{"compound": "surface decomposition of CH2CHCHCH* to CHCHCHCH* + H* on the Si termination of TiSi2(111) in the C54 phase", "method": "r²SCAN+rVV10//rev-vdW-DF2", "remark": "not checked against measurements; the surface itself rearranges", "energy of reaction with all species adsorbed separately [eV]": 0.14}
{"compound": "sapphire (aluminium oxide)", "system": "interstitial Co atom, total magnetization (μB): 0 for q = -1, 1 for q = -2", "method": "HSE", "remark": "a lower electronic state was found; the carrier changes its orbital on the way; one vibration describes it poorly; from an extrapolated curve; such barriers missed their lab check, and real ones can be far lower", "classical electron-capture energy barrier from the crossing of the configuration-coordinate curves, initial charge -1 [eV]": 1.01, "electron capture barrier from Marcus theory (initial charge state -1) [eV]": 0.61, "Marcus activation energy for hole capture by the defect in charge state -2 [eV]": 1.85}
{"compound": "polar orthorhombic (Pca21) HfO2 with Ce on 6.25% of the cation sites, with the dopants filling adjacent cation planes in turn, normal to the polar phase's c axis", "system": "stress-free, Hf30Ce2O64 cell, uniform polarization reversal through the tetragonal structure", "method": "GGA-PBEsol", "remark": "the same calculation in r2SCAN+rVV10 missed its lab check; real films switch at far lower fields", "theoretical intrinsic coercivity from the steepest slope of the polarization-reversal path, forward [MV/cm]": 15.0, "backward intrinsic coercive field (maximum-slope estimate from the switching path) [MV/cm]": 15.3}
{"compound": "gas-phase dissociation InMe(NiPr2) → In(NiPr2) + CH3", "method": "B2GP-PLYP-D3(BJ)//ωB97X-D3(BJ)", "remark": "not checked against measurements", "bond cleavage energy at 0 K [eV]": 0.61}
{"compound": "bare W(110) as against amorphous SiO2 with 4.1 × 10¹⁴ OH/cm²", "system": "initial uptake of (cyclopentadienyl)trimethoxohafnium after the inhibitor (dimethylamino)trimethylsilane (100 Pa; a full layer wherever it stays), P_prec = 10 Pa", "method": "transition-state theory on optB88-vdW//r²SCAN+rVV10 (no better than guessing on published processes)", "remark": "r2SCAN+rVV10 missed its lab check on sticking probabilities; first steps on ideal surfaces, not a film's selectivity; one patch of a glass that a learned potential made; the slab has a lower form; this approach missed its lab check on selectivity; uptake on SiO2 is rough; uptake on W(110) is rough", "log10(R_W(110)/R_SiO2) for uptake at 150 °C": 5.7, "log10(R_W(110)/R_SiO2) for uptake at 250 °C": 4.6}
{"compound": "clean Si(001)-2×1", "system": "band of the antisymmetric Ge-Si stretch of SiH2 bonded to two Ge (one mode per cell) at the reacting site after the step SiH2(g) → SiH2* (at the two atoms of one dimer (bare Ge and bare Ge)), 2.4 nm² cell", "method": "r²SCAN+rVV10", "remark": "the product may have lower forms", "mean length of the bonds involved in the stretch [Å]": 2.347, "Cartesian IFC between the bonded atoms in the bond direction [eV/Å²]": 9.0}
{"compound": "clean Ru(0001)", "system": "O atom (bonded to C and Si) of intact adsorbed Si(OEt)4, coverage = 0.99/nm2", "method": "r²SCAN ΔSCF on r²SCAN+rVV10 geometries", "remark": "its lab check passed, but had no case like this; the hole is probably overscreened in this small cell; a charge-transfer final state, so the main line may lie higher", "EB(O 1s) (EF = 0, calibrated to one experimental line) [eV]": 533.74}
{"compound": "α-cristobalite SiO2(101) with 4.9 Q³ silanols/nm²", "system": "surface O atom (bonded to Si, and to Zr of the adsorbate; 0.3 Å below the adsorbate-free surface's top heavy atom) beside the adsorbed product of the step O-ZrCl3* + H2O → O-ZrCl2(OH)* + HCl (earlier: ZrCl4 binds at O-H and loses Cl as HCl), coverage = 0.61/nm2", "method": "r²SCAN ΔSCF on r²SCAN+rVV10 geometries", "remark": "its lab check passed, but had no case like this; the product may have lower forms", "EB(O 1s) (adsorbate-free surface E_vac = 0, calibrated to one experimental line) [eV]": 536.96, "O 1s binding energy shift relative to the substrate peak [eV]": -1.01, "initial-state O 1s chemical shift referenced to the substrate signal [eV]": -0.36, "O 1s core-level shift from the substrate line (final-state part only) [eV]": -0.65}
{"compound": "SiCl adsorbed on Mo(110) precovered with 16.9 Si per nm²", "system": "1.12 nm² cell", "method": "optB88-vdW//rev-vdW-DF2", "remark": "the same calculation in rev-vdW-DF2 missed its lab check on clean surfaces; the surface itself rearranges", "reaction energy to form it from the gases SiH4, HCl and H2 [eV]": -1.08}
{"compound": "dissociation of adsorbed SiBrI2 into SiI2* and Br* on Si-terminated TaSi2(10-12)", "method": "harmonic transition-state theory on rev-vdW-DF2", "remark": "this method missed its lab check on barriers", "log10 k_fwd (s⁻¹) at 200 °C": 9.7, "log10 k_fwd (s⁻¹) at 300 °C": 10.2, "log10 k_fwd (s⁻¹) at 400 °C": 10.5, "log10(k_rev/s⁻¹) at 300 °C, per site at unit coverages": 7.8}
{"compound": "gaseous SO2", "system": "name: sulfur dioxide", "method": "B2GP-PLYP-D3(BJ)//ωB97X-D3(BJ)", "IE_v [eV]": 12.46, "adiabatic electron affinity (AEA) [eV]": 1.17}
{"compound": "clean Cu(111)", "system": "HfCl4 adsorbed on a full inhibitor layer of benzenethiol (bound by PhSH → C6H5S* + ½ H2; 5.4 per nm²), 1.48 nm² periodic slab, gas held at 10 Pa", "method": "transition-state theory on rev-vdW-DF2//r²SCAN+rVV10", "remark": "not checked against measurements; with estimated vibrations", "log10 θeq of the intact molecule at 250 °C, neglecting reactions": -10.3}
{"compound": "a-InGaZnO4 (cooling rate 3 K/ps)", "system": "O atom (bonded to 3 In and 1 Ga; 3.29 Å from the defect) at an O vacancy holding two H (charge 0; as two H on metals; the missing O was bonded to 2 In and 1 Ga; nearest metals Ga at 1.9 Å, In at 2.0 Å, In at 2.5 Å, Zn at 3.1 Å and Ga at 3.4 Å)", "method": "HSE06 on r²SCAN geometries", "remark": "such values missed their lab check; a learned potential made the glass", "oxygen-17 quadrupolar coupling C_Q [MHz]": 4.38}
{"compound": "H2SO5-induced oxidation in water of the Si–Ge linkage in a SiH2(GeH3)–GeH3 cluster representing SiGe", "system": "concerted oxidation pathway, 3 extra explicit waters, 1 mol L⁻¹ pre-associated etchant", "method": "ωB97M-V/C-PCM//B3LYP-D4", "remark": "this method missed its lab check; ωB97M-V's barriers for Ge and SiGe are far above those from measured etch rates", "Gibbs energy of activation at 25 °C taken as the largest increase from the reactants or any preceding minimum [kJ/mol]": 149.3, "per-bond log10 TST rate (rate in s⁻¹) for 1 M preassociated etchant at T = 25 °C": -13.4}
{"compound": "the third transition state in the aqueous oxidation of the Si-Si bond of SiH(OH)-Si on an edge of a ten-atom cage cut from silicon and capped with H, as on a (100) face (a cluster model of silicon) by H2O2", "system": "3 further explicit waters, etchant at 1 mol/L, multistep oxidation; at this point: Si-O forms, Si-Si breaks, O-O breaks and 3 H transfers", "method": "B3LYP-D4/C-PCM", "interatomic distance r(Si-Si) for the bond to the departing group [Å]": 2.492, "modulus of the imaginary frequency ωi [cm^-1]": 348}
{"compound": "Zr(NMe2)4 adsorbed on Si0.5Ge0.5(100), with OH on each dimer's Si and H on its Ge, on alternate sides of the row", "system": "coverage 0.82 per nm², reacted: ZrC8H25N4 (with H from the surface, on O)", "method": "HSE06-D3//r²SCAN+rVV10", "remark": "not checked against measurements; one random arrangement of the alloy; other products may be lower", "adsorption energy of the reacted state relative to the gas-phase molecule (negative if exothermic) [eV]": -2.48}